hybrid DFT (HSE06) predicts that rhombohedral K3La3TiS8 (R-3m) has a calculated least direct gap of 2.48 eV and a calculated band gap with spin-orbit coupling of 2.44 eV.
r2SCAN+rVV10 gives Tl3Tb2DyTe6 (C2/m) a nearest neighbours (Dy–Te) of 3.08 Å, a nearest neighbours (Tb–Te) of 3.09 Å and a nearest neighbours (Tl–Te) of 3.43 Å.
DFT (r2SCAN) gives monoclinic BaCu6Te6Se (P2) a field gradient Vzz (Ba) of 1.45 ×10²¹ V/m², a field gradient's asymmetry (Ba) of 0.63, a quadrupole coupling size (Ba) of 8.30 MHz, a highest NQR line (Ba) of 4.42 MHz, a field gradient Vzz (Se) of -10.1 ×10²¹ V/m² and a field gradient's asymmetry (Se) of 0.69.
hybrid DFT (HSE06) gives rhombohedral NaTl2Rh3F12 (R-3m) a calculated least direct gap of 3.33 eV, a calculated band gap with spin-orbit coupling of 3.14 eV and a calculated least direct gap with spin-orbit coupling of 3.21 eV.
DFT (r2SCAN) gives hexagonal Y6NiIn2 (P-62m) a site moments (Ni) of 0.11 μB and a site moments (In) of -0.08 μB.
r2SCAN shifted to the HSE06 gap gives monoclinic HgIr2O6 (C2/m) a refractive index at long wavelengths of 4.50, an electronic permittivity of 20.3, a refractive index at 589 nm of 1.55, a birefringence at long wavelengths of 2.471, a birefringence at 589 nm of 0.658 and an onset of direct absorption at 1 per μm of 0.97 eV.
DFT (r2SCAN) predicts that cubic CaMgAg4 (F-43m) has a mean Bader charge (Ca) of 1.38 e, a mean Bader charge (Mg) of 1.29 e and a mean Bader charge (Ag) of -0.67 e.
r2SCAN+rVV10 shifted to the HSE06 gap gives monoclinic PdN2F3 (C2/m) a refractive index at long wavelengths of 2.09, an electronic permittivity of 4.35, a refractive index at 589 nm of 2.47, a birefringence at long wavelengths of 0.895, a birefringence at 589 nm of 1.656 and an onset of direct absorption at 1 per μm of 2.66 eV.
r2SCAN+rVV10 predicts that rhombohedral Ba2PtSe (R-3m) has a bulk over shear modulus of 1.94, a longitudinal sound speed of 3.23 km/s, a transverse sound speed of 1.79 km/s, a mean sound speed of 1.99 km/s, a Debye temperature of 183 K and a minimum lattice thermal conductivity of 0.36 W/(m K).
DFT (r2SCAN) gives orthorhombic Hf2Ir5Ge (Pbam) an electrons per atom (filled shells, Ge 4p) of 2.9 and a band centre from the Fermi level (filled shells, Ge 4p) of -4.95 eV.
r2SCAN+rVV10 shifted to the HSE06 gap gives trigonal Cs3As2Br9 (P-3m1) a refractive index at 589 nm (across c) of 2.47 and a refractive index at 589 nm (along c) of 2.50.
hybrid DFT (HSE06) gives tetragonal Cu2MgSiTe4 (I-42m) a calculated band gap of 1.56 eV.
DFT (r2SCAN) predicts that monoclinic Y4Co2Zn3 (P2/m) has a site moments (Co) of 1.25 μB.
r2SCAN+rVV10 predicts that monoclinic CuOF2 (C2/m) has a quadrupole coupling size (O) of 8.82 MHz and a highest NQR line (O) of 2.65 MHz.
DFT (r2SCAN) gives monoclinic Sr2NiSi2 (C2/m) a states at the Fermi level of 0.57 per eV per atom.
DFT (r2SCAN) gives Y5Ga2Ge (I4/mcm) a quadrupole coupling size (Ge) of 11.5 MHz and a highest NQR line (Ge) of 1.92 MHz.
hybrid DFT (HSE06) gives monoclinic PbHBrF2 (P2_1/m) a calculated band gap of 4.28 eV.
r2SCAN+rVV10 predicts that orthorhombic BeSnCl4 (Pmn2_1) has a distance to the next valence band of 0.03 eV.
r2SCAN+rVV10 gives rhombohedral MgTlP (R-3m) an interband onset of 1.56 eV, a sunlight absorbed by an opaque piece of 61 %, a daylight through a 10 nm film of 37 %, a width of hyperbolic range of 0.00 eV and a mean interband ε2 from 800 to 2500 nm of 0.27.
r2SCAN shifted to the HSE06 gap predicts that trigonal LaAg(SO4)2 (P-3m1) has an onset of direct absorption at 1 per μm of 5.77 eV, a calculated onset above band gap of 0.15 eV, an onset of direct absorption at 10 per μm of 7.19 eV, a direct absorption at 589 nm of 0.00 per μm and an efficiency of an ideal solar cell 0.5 μm thick by direct absorption of 0.0 %.
DFT (r2SCAN) predicts that monoclinic Co5Ni (Cm) has a magnetic moment of 1.61 μB per atom.
DFT (r2SCAN) predicts that tetragonal La2Rh3InGe4 (P-4m2) has an elastic constant (C11) of 174 GPa, an elastic constant (C12) of 80.4 GPa, an elastic constant (C13) of 97.3 GPa, an elastic constant (C33) of 183 GPa, an elastic constant (C44) of 46.8 GPa and an elastic constant (C66) of 18.7 GPa.
DFT (r2SCAN) predicts that orthorhombic Sc3Mg2Cu3 (Immm) has a volume of 18.2 Å³ per atom.
r2SCAN+rVV10 shifted to the HSE06 gap predicts that rhombohedral Fr2HBr (R-3m) has an onset of direct absorption at 1 per μm of 3.92 eV, a calculated onset above band gap of 0.26 eV, an onset of direct absorption at 10 per μm of 4.38 eV, a direct absorption at 589 nm of 0.00 per μm and an efficiency of an ideal solar cell 0.5 μm thick by direct absorption of 0.1 %.